Computed values

tetragonal (P42/nmc) ZrO2 with La on 12.5% of the cation sites, Ti on 6.25% of the cation sites and compensating vacancies on 3.12% of the O sites, stress-free, one quasi-random Zr26La4Ti2O62 cell / r2SCAN+rVV10 (remark: the tetragonal cell is distorted, and is tetragonal only on average) / average Bader charge of La 2.15 e / average Bader charge of Zr 2.69 e / average Bader charge of Ti 2.32 e / average Bader charge of O -1.34 e
amorphous In-Ga-Zn-O (In:Ga:Zn = 3:1:1), O atom (bonded to 2 In and 1 Zn at 1.92 to 2.14 Å), quenched, defect-free, sample ID 1 / r2SCAN (remark: such values missed their lab check; a learned potential made the glass; the sign means little, as η is near 1) / ¹⁷O quadrupolar coupling constant C_Q 4.65 MHz / asymmetry parameter η of the electric field gradient tensor 0.97
gas-phase reaction Nb(OiPr)5 + H2O → Nb(OH)(OiPr)4 + iPrOH / ωB97M(2)//PBE0-D3(BJ) (remark: not checked against measurements) / enthalpy of reaction at 298 K 12.8 kJ mol⁻¹
Na_B in free-standing monolayer h-BN / r2SCAN+rVV10 (remark: such values missed their lab check) / ε(+1/0) − E$_v$ -0.49 eV / position of the +1/0 defect transition level relative to E$_{vac}$ -6.53 eV / ε(0/−1) − E$_v$ 2.82 eV / position of the 0/-1 defect transition level relative to E$_{vac}$ -3.22 eV / ε(−1/−2) − E$_v$ 5.08 eV / position of the -1/-2 defect transition level relative to E$_{vac}$ -0.96 eV
ZrSi$_2$ in Cmcm, ideal stoichiometry / RPBE + transition-state theory with r2SCAN vibrations (remark: the same calculation in r2SCAN missed its lab check on diffusion in compounds; a lower path may exist) / diffusion activation energy Q of Zr along [100] for net transport, not tracer diffusion, at 300 °C 4.35 eV / log₁₀(D$_a$ / cm² s⁻¹) for net Zr transport at 100 °C (non-tracer) -58.4 / log₁₀(D$_a$ / cm² s⁻¹) for net Zr transport at 300 °C (non-tracer) -37.9 / log₁₀(D$_a$ / cm² s⁻¹) for net Zr transport at 400 °C (non-tracer) -32.2
hydroxylated monoclinic HfO$_2$(-111) surface (2.3 terminal OH/nm², 2.3 bridging OH/nm²), Cl atom (bonded to Hf of the surface; accepting an H bond from O) of reacted Si2Cl6 (split into Cl5Si2 (on Hf and O) and Cl (on Hf)), at a coverage of 0.76/nm² / PBEsol ΔSCF on r2SCAN+rVV10 geometries (remark: its lab check passed, but had no case like this; other products may be lower) / Cl 2p3/2 XPS peak position on a binding-energy scale zeroed at the adsorbate-free surface's vacuum level and calibrated with one measured line 202.81 eV
otherwise H-terminated Si(001)-(2×1), reaction Ge2H6(g) → GeH3* + GeH3* (dissociative adsorption; GeH3 goes to the Si atom and GeH3 to the Ge atom) at the two atoms of one dimer (bare Si and bare Ge), surface supercell of 2.36 nm² / r2SCAN+rVV10 (remark: not checked against measurements; other bonds change too; the product isn't quite the equation's) / reaction energy relative to the separated reactants -1.09 eV
free-standing (101) slab of tetragonal (P42/nmc) HfO$_2$ with 6 cation layers, indexed on a 3.6 × 3.6 × 5.2 Å cell, 1×2 cell, bare, doped with 1 Si for Hf per 89 Å² cell, dopants in the outermost cation layer / r2SCAN+rVV10 (remark: not checked against measurements; the doped film is only metastable) / Si substitution energy referenced to α-cristobalite (taken up) and monoclinic HfO$_2$ (given off) 0.512 eV per Si / Δ(E$_{vac}$,near − E$_{vac}$,far) on doping (faces near to and far from the dopants) 0.62 eV
decomposition of adsorbed CH$_3$C to adsorbed CH$_3$ and adsorbed atomic carbon on the Ir(111) surface / rev-vdW-DF2 (remark: this method missed its lab check) / reaction barrier measured from the adsorbed reactant 1.80 eV
low-density a-InGaZnO$_4$ (ρ = 4.75 g/cm³), In atom (bonded to 5 O; 2.65 Å from the defect) at an O vacancy holding two H (charge 0; as two H on metals; the missing O was bonded to 1 Ga and 2 Zn; nearest metals Ga at 1.8 Å, Zn at 2.0 Å, Zn at 2.8 Å, In at 2.9 Å and Ga at 3.7 Å) / HSE06 on r2SCAN geometries (remark: such values missed their lab check, which had only other elements; a learned potential made the glass) / ¹¹⁵In NMR quadrupolar coupling parameter C_Q -161 MHz
the reaction MoO(C6H6)* → MoO* + C6H6* on Mo(111) / harmonic transition-state theory on optB88-vdW//rev-vdW-DF2 (remark: the same calculation in rev-vdW-DF2 missed its lab check on barriers; no saddle, as the path falls straight to the products) / log10 k$_f$(200 °C) in s⁻¹ 7.1 / log10 k$_f$(300 °C) in s⁻¹ 8.2 / log10 k$_f$(400 °C) in s⁻¹ 9.0 / log10 k$_b$ (s⁻¹ per site, unit coverages) at 300 °C 9.3
amorphous In-Ga-Zn-O (In:Ga:Zn = 4:2:3), O atom (bonded to 1 In, 1 Ga and 1 Zn; 2.88 Å from the defect) at an O vacancy holding one H (charge +1; as H on metal; the missing O was bonded to 1 In, 1 Ga and 2 Zn; nearest metals Ga at 1.7 Å, Zn at 2.1 Å, In at 2.5 Å, Zn at 2.8 Å and Zn at 3.5 Å) / HSE06 on r2SCAN geometries (remark: such values missed their lab check; a learned potential made the glass) / ¹⁷O quadrupolar coupling constant C_Q 6.09 MHz
amorphous In-Ga-Zn-O (In:Ga:Zn = 2:1:1), O atom (bonded to 1 In, 1 Ga and 1 Zn; to 2 In, 1 Ga and 1 Zn without the defect; 3.18 Å from the defect) at an O vacancy holding one H (charge +1; as H on metal; the missing O was bonded to 3 In and 1 Zn; nearest metals Zn at 1.9 Å, In at 2.2 Å, In at 2.4 Å, In at 2.6 Å and In at 3.5 Å) / LAK on r2SCAN geometries (remark: such values missed their lab check; a learned potential made the glass) / ¹⁷O quadrupolar coupling constant C_Q 3.91 MHz
TiO$_2$ (rutile phase, 8-f.u. supercell, 1 Ti replaced with Si), stress-free, space group C2/m, the ideal rutile cell's axes a ≤ b, single domain at 0 K and fixed strain / LDA (remark: the same calculation in r2SCAN+rVV10 missed its lab check; undoped rutile TiO2 comes out much too soft) / smallest eigenvalue of the static dielectric tensor 77.3 / median eigenvalue of the static permittivity tensor ε$_s$ 83.6 / highest principal value of the static permittivity tensor 123
H-passivated Si(110), reaction Ga(CH3)3(g) + H* → Ga(CH3)2* + CH4(g) (exchange with a surface group; the two bonds swap partners) at a surface Si atom, simulation cell of area 1.25 nm² / HSE06-D3(BJ)//r2SCAN+rVV10 (remark: its k-points omit Γ, so the gap may be too wide) / calculated band gap of the thin slab before the reaction step (surface states included) 2.51 eV / vacuum-referenced highest occupied level of the unreacted slab -5.53 eV / position of the initial slab's lowest empty electronic state relative to E$_{vac}$ -3.02 eV / calculated energy gap of the thin slab including surface states at the reaction's saddle point 2.46 eV / calculated thin-slab E$_g$ including surface states after reaction and desorption of any gaseous byproduct 2.46 eV / position of the slab's highest filled level on the vacuum scale following the reaction and release of any volatile product -5.35 eV
OH-terminated amorphous SiO$_2$ (4.1 OH nm⁻²), band of the bend of OH bonded to Si (mixed with the Si-O stretch of OH bonded to Si; motion of the slab's own bonds; the higher in wavenumber of 2 such; one mode per cell) at the reacting site before the step O-H* + SiCl4 → O-SiCl3* + HCl, simulation cell of 1.5 nm² / PBEsol (remark: not checked against measurements; one small patch, and a learned potential made the glass; less sure, as it couples to atoms that were held; rough, from few k-points) / I$_{IR}$ per cell (in-plane, x + y) 280 km/mol